DFT results

[HSE06] m-ZrO₂, Mn incorporated on the Zr sublattice, charge -2, spin 5/2, about C1 symmetry, nucleus: Zr with 7 O at 1.97 to 2.33 Å, 3.85 Å from the atom with the most spin: net spin on the atom (in its Voronoi cell) = 0.011 electrons, net s spin on the atom (in its PAW sphere) = 0.002 electrons, net d spin on the atom (in its PAW sphere) = 0.008 electrons
[HSE06] m-HfO₂, W–Y defect pair (W_Hf–Y_Hf), charge 0, spin 1/2, about C1 symmetry, nucleus: Y with 7 O at 2.16 to 2.35 Å, part of the defect, 3.31 Å from the atom with the most spin: net spin on the atom (in its Voronoi cell) = 0.001 electrons, net s spin on the atom (in its PAW sphere) = 0.001 electrons, net p spin on the atom (in its PAW sphere) = 0.001 electrons
[HSE06] zinc blende GaP, Cd–Zn defect pair (Cd_Ga–Zn_Ga), charge -1, spin 1/2, about Cs symmetry, nucleus: Cd with 4 P at 2.48 to 2.55 Å, part of the defect, 2.55 Å from the atom with the most spin: net spin on the atom (in its Voronoi cell) = 0.050 electrons, net s spin on the atom (in its PAW sphere) = -0.005 electrons, net p spin on the atom (in its PAW sphere) = 0.027 electrons, net d spin on the atom (in its PAW sphere) = 0.016 electrons, net f spin on the atom (in its PAW sphere) = 0.001 electrons
[DD-PBE0 on HSE06 geometries] ZrHfO₄ (space group Pc), F–La defect pair (F_O–La_Zr), polar orthorhombic phase, Hf and Zr in alternate (001) planes, charge -1, spin 1/2, on the O site with 1 Hf and 2 Zr at a mean 2.11 Å, about C1 symmetry, nucleus: Hf with 7 O at 2.04 to 2.25 Å, 3.48 Å from the atom with the most spin (remark: this charge is never the stable one): net spin on the atom (in its Voronoi cell) = 0.008 electrons